DFT (PBEsol) run on Ca7Au(O2)8 in P1 finished: formation energy from the elements = -1.73 eV per atom
DFT (r2SCAN) run on rhombohedral N3 Ti4 in R-3m, Heᵢ finished: binding energy (BE) of one additional He atom = -2.52 eV, ΔV_rel(He_i) = 3.5 Å³, change in total magnetization of the cell upon insertion of one He atom = 0.00 μ_B
the study of a defect (r2SCAN, against HSE06's band edges) run on monoclinic Al2 Ga1 P3 in Cc, Pd_Al finished: E_f(defect) at EF = (EV + EC)/2 for the most favorable chemical potentials = 2.49 eV, mid-gap defect formation energy minimised over sites and allowed chemical potentials = 2.49 eV
r2SCAN+rVV10 run on orthorhombic B4 Re1 U1 in Pbam, (0 1 0) surface plane finished: vacuum work function = 4.03 eV